First-principles data

Q: What does r2SCAN-D4//ωB97X-D3(BJ) give for the gas-phase conversion of Zr(OH)F3 to Zr(OH)2F2 via protonolysis by H2O with release of HF (remark: the same calculation in ωB97M-V missed its lab check on activation energies; the saddle lies below the separated products)?
A: The enthalpic barrier at 298 K from infinitely separated reactants along the singlet reaction path is 1.5 kJ/mol.

Q: What does r2SCAN+rVV10 give for the band of the in-plane vibration of H bonded to three Ru (2 modes per cell) at the reacting site after the step Me* → CH2* + H* (earlier: Me is adsorbed alone) on pristine Ru(0001) (1.0 nm² surface cell) (remark: such values missed their lab check in r2SCAN+rVV10; the product may have lower forms)?
A: The ω_harm (intensity-weighted mean) is 749 cm-1 and the harmonic vibrational frequency upon H-to-D isotopic substitution is 532 cm-1.

Task: estimate the transition-state theory with Eckart tunneling on ωB97M-V//ωB97X-D3(BJ) result for the gas-phase conversion of Sn(CH3)4 to Sn(CH3S)(CH3)3 via protonolysis by CH3SH with release of CH4 (remark: this method missed its lab check on rates).
Answer: base-10 logarithm of the high-pressure-limit probability of reaction per collision at 100 °C -26.9, base-10 logarithm of the high-pressure-limit probability of reaction per collision at 200 °C -22.3, base-10 logarithm of the high-pressure-limit probability of reaction per collision at 300 °C -19.2 and base-10 logarithm of the high-pressure-limit probability of reaction per collision at 400 °C -17.0

Task: estimate the ωB97X-D3(BJ) result for the gas-phase ligand exchange AlF3 + SiH(CH3)3 → AlHF2 + SiF(CH3)3.
Answer: length of the first reactant's aluminum–fluorine bond undergoing reaction 1.64 Å, Mayer bond order of the first reactant's reacting aluminum–fluorine bond 1.15, Al Hirshfeld charge (first reactant) 0.86 e, r(Si-H) for the reacting bond of reactant 2 1.49 Å, MBO(Si–H) for the reacting bond in the second reactant 0.94 and Hirshfeld charge of the silicon atom in the second reactant 0.36 e

Task: estimate the r2SCAN+rVV10 result for B+La co-substituted rocksalt AlN (cation-site fractions: 8.33% B, 8.33% La) (zero external stress, random alloy modelled by one Al40B4La4N48 SQS).
Answer: cell volume normalized per cation site 18.73 Å³

Task: estimate the LC-ωPBE-D3(BJ)/SMD//B3LYP-D4 result for the aqueous oxidation of the Si-As bond of SiF3-AsH2 (a cluster model of arsenic-doped silicon) by peracetic acid (3 additional explicit water molecules, 1 M etchant, stepwise oxidation, alternative to the lowest pathway found) (remark: this method missed its lab check; rough, as a constrained structure stands in for a saddle).
Answer: Δ‡G at 25 °C (greatest increase from the reactants or any preceding local minimum) 80.0 kJ/mol

Task: estimate the ωB97M-V//ωB97X-D3(BJ) result for the gas-phase dissociative ionization e⁻ + RhCp(vtms)(CO) → RhCp(vtms)⁺ + CO + 2 e⁻ (vtms: vinyltrimethylsilane) (remark: not checked against measurements).
Answer: thermochemical threshold at 0 K 7.83 eV

Q: What does DD-PBE0 give for oxygen interstitial defect in a-Ga-Zn-O, Ga/Zn = 2/1 (at a site where it rests at charge 0 as a peroxide ion, with O bonded to Ga at 1.90 Å, and O bonded to Zn at 2.05 Å, Zn at 2.08 Å, Ga at 2.19 Å) (remark: a learned potential made the glass; not checked against measurements, and a related check on crystals missed; a single hole may be bound too weakly; one site in one model; includes a lasting rearrangement of the glass)?
A: The Ec − ε(0/-) is 1.56 eV, the Ec − ε(-/2-) is 2.13 eV, the ε(0/-) − Ev is 2.94 eV and the ε(-/2-) − Ev is 2.37 eV.

Q: What does DD-PBE0 on HSE06 geometries give for a pair made of Te on a lattice site and Se on a lattice site in c-Si (charge +1, spin 1/2, about C3v symmetry, nucleus: Si with 4 Si at 2.35 to 2.36 Å, 3.68 Å from the atom with the most spin, mean of 6 alike) (remark: probably depends on the cell's size; sensitive to the k-mesh; the isotropic part lacks core polarization)?
A: The Fermi-contact hyperfine coupling a for silicon-29 is -13.7 MHz and the A_dip(²⁹Si) (A∥ = A_iso + 2A_dip) is -0.61 MHz.

Task: estimate the rev-vdW-DF2 result for the reaction NH3* → NH2* + H* on Ir(111) precovered with 1.9 hfac per nm² (1.61 nm² cell, hfac: hexafluoroacetylacetonate) (remark: this method missed its lab check on clean surfaces' barriers).
Answer: Ea from the adsorbed reactant 1.59 eV

Q: What does binary-encounter-Bethe (BEB) theory on G0W0 levels//ωB97X-D3(BJ) give for gaseous Y(vinyl)3 (name: trivinylyttrium) (remark: not checked against measurements)?
A: The peak electron-impact total ionization cross section (TICS) is 21.3 Å² and the peak position of the electron-impact ionization cross section is 68 eV.

Task: estimate the rev-vdW-DF2 result for solid Mg(C11H25N2Si)2 (C11H25N2Si has SMILES CC(C)[N-][Si](C)(C)CN1CCCCC1) (P21/c phase, molecular solid, 4 formula units in each primitive cell) (remark: this method missed its lab check on differences between like compounds; this functional's sublimation energies depend on the pseudopotentials).
Answer: sublimation energy at 0 K without ZPE 146.7 kJ/mol, ΔH_subl at 298 K (est., static energy less 2RT) 141.7 kJ/mol, cohesive energy of the crystal relative to unrelaxed molecules 150.3 kJ/mol and conformational energy change from the in-crystal to the relaxed gas-phase geometry -3.6 kJ/mol

Q: What does r2SCAN meta-GGA give for a free-standing 0.48 nm diameter [110] nanowire of W2N in I41/amd (9 atoms per repeat, as W6N3)?
A: The fraction of bulk bonds broken in the ideal cut (bond cutoff 2.53 Å) is 39 % and the fraction of undercoordinated atoms in the ideal bulk-cut structure is 89 %.

Q: What does RPBE ΔSCF on r2SCAN+rVV10 geometries give for a C atom (bonded to 2 H and 2 C; 3.0 Å above the adsorbate-free surface's top heavy atom) of intact adsorbed BuSH on structurally distorted (100)-oriented cubic TaN with a bare surface (surface concentration Γ = 0.65 nm⁻²) (remark: its lab check passed, but had no case like this; the thin slab distorts; the surface is metastable, as it has a lower form; the slab is probably too thin, so it may be 0.4 eV off; the hole is probably overscreened in this small cell)?
A: The EB(C 1s) (EF = 0, calibrated to one experimental line) is 286.09 eV.

Task: estimate the HSE06 on r2SCAN+rVV10 geometries result for an SnS-type monolayer of Sn2SeTe (Sn and Se above, Sn and Te below) (relaxed from a polar start) (remark: not checked against measurements).
Answer: calculated band gap 1.2 eV

Task: estimate the r2SCAN meta-GGA result for a pair made of a N-on-O substitution and a Mg-on-Zn substitution in InGaZnO4 in P2/m, #10 (cation-ordered model, O sublattice site surrounded by 2 Ga + 2 Zn at 1.99 Å on average, spin moment 1 μB at charge +2 and 0 μB at charge +1, higher-energy local minimum at charge +1) (remark: one charge is never the lowest (negative U); the pair isn't bound at some charges; such values missed their lab check).
Answer: effective phonon energy at charge +2, +2/+1 configuration coordinate 33 meV, ΔE_rel at q = +1, initial geometry q = +2 1.18 eV, S (q = +1, from the q = +2 geometry) 35 and effective phonon energy at charge +1, +2/+1 configuration coordinate 30 meV